First-principles data

compound	symmetry	case	theory	remark	result
rutile tin dioxide	P4₂/mnm	S-for-O substitution (SO), neutral, defect concentration 1 × 10²⁰ cm⁻³	PBEsol (partly with r2SCAN force constants) + T-matrix and Boltzmann transport	the same calculation in r2SCAN missed its lab check	mean phonon-defect scattering rate (1.5 THz) 0.97 ns⁻¹; mean phonon-defect scattering rate (2 THz) 4.4 ns⁻¹; mean phonon-defect scattering rate (3 THz) 65 ns⁻¹; mean phonon-defect scattering rate (4 THz) 57 ns⁻¹; mean phonon-defect scattering rate (6 THz) 67 ns⁻¹; mean phonon-defect scattering rate (8 THz) 75 ns⁻¹
gaseous Co(SiH3)(CO)⁺	-	doublet, rearranged, cation of: carbonyl(silyl)cobalt	PBE0-D3(BJ)//ωB97X-D3(BJ)	-	electronic energy of the quartet relative to the doublet 0.27 eV
tetragonal (P42/nmc) HfO2 with Sc on 6.25% of the cation sites and compensating vacancies on 1.56% of the O sites	-	clamped to the polar phase's (001) plane at 0% biaxial strain, in its own lowest orientation, one quasi-random Hf30Sc2O63 cell	r2SCAN+rVV10	this method missed its lab check; the tetragonal cell is distorted, and is tetragonal only on average	energy relative to the polar Pca21 film 56.8 meV per formula unit
the sublimation 1/3 Al3(C5Me5)3H6(s) → AlC10H17(g)	-	molecular crystal, space group Pna21, 4 formula units per primitive cell	PBE0-D4//rev-vdW-DF2	the same calculation in rev-vdW-DF2 missed its lab check on differences between like compounds	static sublimation energy (no vibrations) 113.9 kJ/mol; sublimation enthalpy at 298 K (estimated as the static energy minus 2RT) 108.9 kJ/mol
amorphous ternary oxide containing gallium and zinc in a mole ratio of 2 to 1	-	O atom (neighbours Ga at 1.85 Å (which has 4 O), Ga at 1.91 Å (5 O), Ga at 2.00 Å (4 O); 2.62 Å from the defect) at interstitial H (charge -1; as H on metal; nearest metals Ga at 1.6 Å, Ga at 2.5 Å, Ga at 2.9 Å, Ga at 3.0 Å and Ga at 3.2 Å)	LAK on r2SCAN geometries	such values missed their lab check; a learned potential made the glass; usually not the lowest form at this charge; the sign means little, as η is near 1	quadrupole coupling C_Q of ¹⁷O -4.36 MHz; field-gradient asymmetry η 1
monoclinic gallium oxide	-	complex formed by a Cl-for-O substitution and a Zn-for-Ga substitution (ClO–ZnGa), charge +1, spin 1/2, on the Ga site with 4 O at a mean 1.84 Å and the O site with 3 Ga at a mean 1.91 Å, about C1 symmetry, nucleus: Ga with 6 O at 1.92 to 2.08 Å, 2.01 Å from the atom with the most spin	HSE	the isotropic part lacks core polarization	isotropic ⁶⁹Ga hyperfine coupling a -48.1 MHz; axial ⁶⁹Ga hyperfine coupling b (A∥ = a + 2b) -0.15 MHz
amorphous In-Ga-Zn oxide (In:Ga:Zn = 2:1:3)	-	Ga atom (neighbours O at 1.82, 1.85, 1.85 and 1.90 Å; nearest metal Zn at 2.89 Å; 4.85 Å from the defect) at an O vacancy with one H 3.0 Å away (charge 0; as H on metal; the missing O was bonded to 2 In and 2 Zn; the metals nearest to the vacant site are In at 1.8 Å, Zn at 2.1 Å, Zn at 2.1 Å, Zn at 2.5 Å and Zn at 3.4 Å)	LAK on r2SCAN geometries	a learned potential made the glass; the structure isn't a minimum in HSE06; this form is never the stable one in HSE06	net s spin on the atom (in its PAW sphere) 0.002 electrons; net p spin on the atom (in its PAW sphere) 0.002 electrons; net d spin on the atom (in its PAW sphere) 0.001 electrons
zinc on the hafnium site near the interface of a-HfO₂ on a-In₃GaZn₂O₈	-	a-HfO₂ side, 0.9 Å from interface 2, site with 8 O nearest neighbors	HSE	one site in one model; the glass itself may hold the carrier; includes a wider rearrangement of the stack; involves a charge at which the stack's own anions bond to each other; not converged with the cell's size; this method missed its lab check; includes rebonding	mass-weighted displacement ΔQ between the charge states (+2/0) 18.1 amu^½ Å
4H-silicon carbide	-	complex formed by an O-for-C substitution and a vacant C site (OC–VC), hk configuration on C sites, total magnetic moment 1 μ_B for q = +3 and 0 μ_B for q = +2	DD-r2SCAN	one charge is never the lowest (negative U); the pair isn't bound at some charges; such barriers missed their lab check, and real ones can be far lower	classical capture barrier from the configuration-coordinate curves (hole capture at charge +2) 0.01 eV; Marcus capture barrier (hole capture at charge +2) 0.01 eV
Sn₅Cu₆	C2/c	η′-phase structure, axes b < c < a, β = 98°, in shear on (100) along [010], other stresses relaxed	r²SCAN	-	volume change (at 19% shear strain) 2.4 %; volume change (at 21% shear strain) 2.9 %; volume change (at 24.5% shear strain) 4.0 %
dissociation of adsorbed CH₃CCH into adsorbed CH₂CCH and H on Mo/Si-terminated tetragonal MoSi₂(110)	-	-	RPBE//rev-vdW-DF2	-	activation barrier from the adsorbed reactant 1.12 eV; energy of the transition state relative to the gas-phase reactant -0.93 eV
amorphous Si2N2O with 1.7 NH2, 3.4 OH and 3.4 NH per nm²	-	etch step (*N)(*O)2Si(OH) + H2O(g) + H2O(g) → (*N)(*O)Si(OH)2 + *OH + H2O(g) (H2O breaking the Si-O back bond, with a second H2O as the proton's relay), at the Si that starts bonded to O at 1.62, O at 1.63, O at 1.63 and N at 1.71 Å, whose 1.63 Å bond breaks, 1.18 nm² cell	HSE06-D3(BJ)//r2SCAN+rVV10	r2SCAN+rVV10 missed its lab check on barriers; a better way to the gas may need less; its edge-sharing tetrahedra may be unusually reactive; one patch of a glass that a learned potential made; one site of one small amorphous model; the surface is metastable, as it has a lower form	overall barrier (largest rise from any state to a later one, desorption included) 1.63 eV